First-principles data

ZnO, Cl interstitial, chemical potentials referenced to the elemental phases by HSE06 (remark: a lower state may be missing; not checked against measurements) -> formation energy with the Fermi level at midgap 3.19 eV, stable charge state q at midgap E_F 1 e, charge-state +1 formation energy (E_F at the VB maximum) 1.92 eV, charge-state -1 formation energy (E_F at the VB maximum) 5.94 eV
monoclinic HfO2 in P21/c, Bi on Hf's site, with the pure elements as reservoirs by rev-vdW-DF2 with HSE06 band edges (remark: not checked against measurements) -> formation energy with the Fermi level at midgap 7.83 eV, stable charge state q at midgap E_F -1 e
2H-MoS2, H interstitial, chemical potentials referenced to the elemental phases by r2SCAN+rVV10 with HSE06 band edges (remark: not checked against measurements) -> formation energy with the Fermi level at midgap 1.30 eV, stable charge state q at midgap E_F 1 e
3C-SiC, Na atom occupying a C lattice site, chemical potentials referenced to the elemental phases by HSE06 (remark: not checked against measurements) -> formation energy with the Fermi level at midgap 8.16 eV, stable charge state q at midgap E_F 3 e, charge-state +3 formation energy (E_F at the VB maximum) 4.82 eV, charge-state +2 formation energy (E_F at the VB maximum) 5.94 eV, charge-state 0 formation energy (E_F at the VB maximum) 9.39 eV
BN in F-43m, C on B's site, with the pure elements as reservoirs by r2SCAN with HSE06 band edges (remark: not checked against measurements) -> formation energy with the Fermi level at midgap 4.51 eV, stable charge state q at midgap E_F 1 e
ordered In0.75Al0.25As in No. 215, Ge atom occupying an Al lattice site, ordered alloy, chemical potentials referenced to the elemental phases by rev-vdW-DF2 with HSE06 band edges (remark: not checked against measurements) -> formation energy with the Fermi level at midgap 1.09 eV, stable charge state q at midgap E_F 1 e
hawleyite (CdS), Cu interstitial, chemical potentials referenced to the elemental phases by rev-vdW-DF2 with HSE06 band edges (remark: a lower state may be missing; not checked against measurements) -> formation energy with the Fermi level at midgap 0.59 eV, stable charge state q at midgap E_F 1 e
Si2CN4 in No. 41, Al interstitial, chemical potentials referenced to the elemental phases by rev-vdW-DF2 with HSE06 band edges (remark: a lower state may be missing; not checked against measurements) -> formation energy with the Fermi level at midgap 1.76 eV, stable charge state q at midgap E_F 0.00 e